First-principles data

Compound	Symmetry	Case	Theory	Result
Na3ThC4O12	R32	-	DFT (r2SCAN)	ΔE_hull 69 meV/atom; atomization energy per atom 5.64 eV atom⁻¹; crystal density 3.64 g cm⁻³; E_form (SOC) -1.953 eV atom⁻¹
Mg3PdAg2	P4/mmm	-	DFT (r2SCAN)	closest Mg–Pd contact distance 2.74 angstrom; closest Mg–Ag contact distance 2.86 angstrom
ScLi2IO6	R3	-	r²SCAN shifted to the HSE06 gap	static refractive index n(0) 1.89; electronic contribution to the dielectric constant 3.56; refractive index n (λ = 589 nm) 1.92; long-wavelength birefringence 0.007; 589 nm birefringence 0.010; Abbe's number 40
TiAg2CaS4	I-42m	-	DFT (r2SCAN)	ratio of bulk to shear moduli (K/G) 6.01; longitudinal sound velocity 4.15 km s⁻¹; speed of sound (transverse waves) 1.53 km s⁻¹; mean sound speed 1.74 km s⁻¹; Debye temperature TD 179 K; theoretical minimum κL 0.48 W m-1 K-1
BaNi4As3	P4/mmm	-	DFT (r2SCAN)	volume per atom 17.4 A^3/atom
HfHTeBr	R3m	-	r²SCAN+rVV10	⟨q_Bader⟩(Hf) 1.91 e; ⟨q_Bader⟩(H) -0.59 e; ⟨q_Bader⟩(Te) -0.70 e; ⟨q_Bader⟩(Br) -0.62 e
Al5Ir4Mn	P4/mmm	recoil-free γ-ray resonance absorption by iridium-193	DFT (r2SCAN)	average Mössbauer isomer shift (IS) referenced to iridium metal -0.38 mm/s
RhLuSr2O6	P21/c	-	DFT (r2SCAN)	ΔEf -2.56 eV atom⁻¹
C6H16I4N2Pb	P21/c	-	r²SCAN+rVV10	in-plane electron mass 0.31 mₑ; electron effective mass mn* (density of states) 2.1 mₑ; effective density of states at the conduction band edge at 300 K 7.6e+19 cm⁻³; energy difference between the first and second conduction bands 0.00 eV; mh* 0.68 mₑ; in-plane hole mass 0.46 mₑ
OsKRbCl6	P312	-	r²SCAN+rVV10	volume per atom 32.0 A^3/atom
RhNiCsBr6	P312	-	r²SCAN+U+rVV10	in-plane electron effective mass m*ab 6.2 mₑ; electron effective mass along the c axis 8.9 mₑ
Zn2Cu3Ni4	C2/m	-	DFT (r2SCAN)	unscreened intraband plasma energy 5.26 eV; minimum principal-axis bare plasma energy ħω_p,min 4.76 eV; position of the lowest plasmon resonance 10.78 eV; plasmonic quality factor −ε1/ε2 at 633 nm 0.37; solar absorptivity of the opaque material 35 %; luminous transmittance T_lum for a 10 nm thin film 27 %
VTaHfO6	P42nm	-	r²SCAN+U	modulus of rigidity 94.5 GPa; Young's modulus 249 GPa; Poisson's coefficient ν 0.32; crystal density 8.06 g cm⁻³; K 227 GPa; Ranganathan–Ostoja-Starzewski anisotropy index 1.6
Sr2Au4SnSi3	P-4m2	-	DFT (r2SCAN)	ΔEf -0.50 eV atom⁻¹
Zr4GeSi3	Pm	-	DFT (r2SCAN)	average QTAIM atomic volume of Zr 15.2 Å3; average QTAIM atomic volume of Ge 21.3 Å3; average QTAIM atomic volume of Si 20.5 Å3
Np2LiKCl8	P-1	-	r²SCAN+rVV10	net magnetization 0.67 μB/atom
PtPd9La3B2	P-3m1	-	DFT (r2SCAN)	⟨q_Bader⟩(La) 1.62 e; ⟨q_Bader⟩(Pd) -0.46 e; ⟨q_Bader⟩(Pt) -0.90 e; ⟨q_Bader⟩(B) 0.10 e
InHgPuSb	Pmmm	-	r²SCAN+rVV10	closest Hg–In contact distance 3.16 angstrom; closest Pu–Sb contact distance 3.16 angstrom
InSbS	Cm	-	r²SCAN+rVV10	occupied Sb 5p band center relative to the valence band maximum -2.54 eV; number of electrons in occupied 3p states per S atom 4.7; occupied S 3p band center relative to the valence band maximum -2.70 eV
RhZrY	P-62m	-	DFT (r2SCAN)	ΔEf -0.61 eV atom⁻¹
Sr2Pd3InSn4	P-4m2	-	DFT (r2SCAN)	⟨q_Bader⟩(Sr) 1.41 e; ⟨q_Bader⟩(Pd) -0.91 e; ⟨q_Bader⟩(In) 0.08 e; ⟨q_Bader⟩(Sn) -0.04 e
NpPO4Cl	C2/m	-	DFT (r2SCAN)	average electron effective mass 23.00 mₑ
TaYGe	P4/nmm	-	DFT (r2SCAN)	density of states at the Fermi level with spin-orbit coupling 0.31 per eV per atom
ReY6O12	R-3	-	DFT (r2SCAN)	net magnetization 0.046 T
Li6Yb(BO3)3	P21/c	-	DFT (r2SCAN)	closest B–O contact distance 1.35 angstrom; closest Li–O contact distance 1.83 angstrom; closest Yb–O contact distance 2.27 angstrom
Pa2In2S5	Cmce	-	r²SCAN+rVV10	density of states at the Fermi level with spin-orbit coupling 0.44 per eV per atom
C14H15NO2S	P-1	-	r²SCAN+rVV10	volume per atom 9.3 A^3/atom
Ta3VRu2	P4/mmm	-	DFT (r2SCAN)	C_abs/V of a small sphere in water (400–700 nm) 9.8 μm²/μm³; C_abs/V of a small sphere in water (700–1350 nm) 3.4 μm²/μm³
Ti6NbPt5	P2/m	-	DFT (r2SCAN)	average QTAIM atomic volume of Ti 9.9 Å3; average QTAIM atomic volume of Nb 17.9 Å3; average QTAIM atomic volume of Pt 22.5 Å3
NiMg2Si2	C2/m	-	DFT (r2SCAN)	closest Ni–Si contact distance 2.29 angstrom; closest Mg–Si contact distance 2.75 angstrom
O2BiF6	P-1	-	r²SCAN+rVV10	Bi-site Vzz -5.73 ×10²¹ V/m²; EFG asymmetry (Bi) 0.62; absolute value of the nuclear quadrupole coupling constant of bismuth 58.5 MHz; highest nuclear quadrupole resonance frequency of bismuth 9.43 MHz
TaZr2Te6	C2/m	-	r²SCAN+rVV10	CIELAB lightness 62; CIE a* 10; b* value 4; C*ab 11